DFT (PBE) gives CoPtO2 (R-3m, rhombohedral) (remark: doubtful: it includes the strain energy of another functional's geometry) a formation enthalpy of -0.8 eV atom⁻¹.
r2SCAN meta-GGA predicts that tantalum phosphide (P-6m2, hexagonal) (under -1.2% of biaxial strain in the (0001) plane) has an electronic density of states near the Fermi level (within about 0.4 eV) of 0.153 states/eV per atom.
DFT (PBEsol) gives the (11-20) surface plane of hexagonal nickel(II) telluride (7.9 Å film) a WF of 4.6 eV.
DFT-LDA gives the (010) surface plane of GaPtCa (Pnma, orthorhombic) (8.8 Å film) (remark: doubtful: it includes the strain energy of another functional's geometry) a surface energy σ of 1.2 J/m2.
MS2 gives HgRu3C (R-3m, rhombohedral) a magnetic moment of 0.4 μB/atom.
DFT (PBEsol) predicts that the (11-20) surface plane of ordered Hf0.5Zr0.5N (P-6m2, hexagonal) (7.9 Å film) has a WF of 3.9 eV.
WC gives the (100) surface plane of Al2NiTa (I-4m2, tetragonal) (3.7 Å film) (remark: doubtful) an electronic density of states near the Fermi level (within about 0.2 eV) of 0.510 states/eV per atom.
r2SCAN meta-GGA predicts that a neutral Te-on-Nb antisite in NbWTe4 (P-6m2) (24-atom cell, from the pure elements) (remark: doubtful: it includes the strain energy of another functional's geometry) has a defect formation enthalpy ΔHf of 3.5 eV.